{"formula": "RhZnScO4", "sg": "Imma", "case": "(100) in-plane biaxial strain of +1.5%, no out-of-plane cell relaxation", "xc": "r2SCAN", "E_strain [meV atom⁻¹]": 6.005, "avg. in-plane stress (+ = tension) [GPa]": 5.479}
{"formula": "PbCdSn2Se4", "sg": "P2/m", "case": "+1.6% biaxial strain in the (001) plane", "xc": "WC", "E_strain [meV atom⁻¹]": 2.890, "avg. in-plane stress (+ = tension) [GPa]": 1.088}
{"formula": "Sn3Ca2O8", "sg": "C2/m", "case": "uniaxial strain ε = -2% along [010]", "xc": "PBEsol", "E_strain [meV atom⁻¹]": 3.044, "uniaxial tensile stress (negative in compression) [GPa]": -3.550}
{"formula": "ZrHfSi2O8", "sg": "I-4", "case": "+2.4% equibiaxial strain in (001)", "xc": "r2SCAN", "E_strain [meV atom⁻¹]": 17.18, "avg. in-plane stress (+ = tension) [GPa]": 11.32}
{"formula": "rhombohedral Sb", "sg": "R-3m", "case": "+3% biaxial strain in the (10-10) plane", "xc": "PET-OMAD-S (machine-learned potential)", "E_strain [meV atom⁻¹]": 10.38, "avg. in-plane stress (+ = tension) [GPa]": 1.668}
{"formula": "AuAgS", "sg": "P2_1/m", "case": "(100) in-plane biaxial strain of +2%, no out-of-plane cell relaxation", "xc": "r2SCAN+rVV10", "E_strain [meV atom⁻¹]": 6.129, "avg. in-plane stress (+ = tension) [GPa]": 2.188}
{"formula": "Ga3PAs2", "sg": "I-4m2", "case": "(001) in-plane biaxial strain of +2.4%, no out-of-plane cell relaxation", "xc": "PET-MAD-S 1.6+D3(BJ) (machine-learned potential)", "E_strain [meV atom⁻¹]": 11.73, "avg. in-plane stress (+ = tension) [GPa]": 3.451}
{"formula": "In4GaP3As2", "sg": "R3m", "case": "-1.5% uniaxial strain along [11-20]", "xc": "PBEsol", "E_strain [meV atom⁻¹]": 1.506, "uniaxial tensile stress (negative in compression) [GPa]": -1.287}
{"formula": "NiAs-type SnCu", "sg": "P63/mmc", "case": "-2.4% biaxial strain in the (10-10) plane", "xc": "r2SCAN", "remark": "doubtful", "E_strain [meV atom⁻¹]": 8.566}
{"formula": "Pb2CsF5", "sg": "I4/mmm", "case": "uniaxial strain ε = +1.6% along [100]", "xc": "r2SCAN+rVV10+SOC", "E_strain [meV atom⁻¹]": 1.097, "uniaxial tensile stress (negative in compression) [GPa]": 1.186}
{"formula": "Cd2MgSeSTe", "sg": "Cm", "case": "+2% equibiaxial strain in (001)", "xc": "PET-OMat-S+D3(BJ) (machine-learned potential)", "E_strain [meV atom⁻¹]": 3.594, "avg. in-plane stress (+ = tension) [GPa]": 1.016}
{"formula": "baddeleyite-type NbNO", "sg": "P21/c", "case": "+1.5% biaxial strain in the (010) plane", "xc": "PET-OMat-S+D3(BJ) (machine-learned potential)", "E_strain [meV atom⁻¹]": 5.747, "avg. in-plane stress (+ = tension) [GPa]": 5.627}
{"formula": "thortveitite-type Y2Si2O7", "case": "+1.5% equibiaxial strain in (100)", "xc": "r2SCAN+D3(BJ)", "E_strain [meV atom⁻¹]": 3.597, "avg. in-plane stress (+ = tension) [GPa]": 2.972}
{"formula": "rock-salt NaCl", "case": "(110) in-plane biaxial strain of +2.4%, no out-of-plane cell relaxation", "xc": "PBEsol", "E_strain [meV atom⁻¹]": 4.502, "avg. in-plane stress (+ = tension) [GPa]": 1.296}
{"formula": "D022 VNi3", "sg": "I4/mmm", "case": "+1.12% shear strain between [100] and [001]", "xc": "PET-OMat-S (machine-learned potential)", "E_strain [meV atom⁻¹]": 0.567, "shear stress component [GPa]": 1.461}
{"formula": "Al2PSb", "sg": "R3m", "case": "+2.25% uniaxial strain along [0001], other dimensions held", "xc": "optB88-vdW", "E_strain [meV atom⁻¹]": 5.005, "uniaxial tensile stress (negative in compression) [GPa]": 2.808}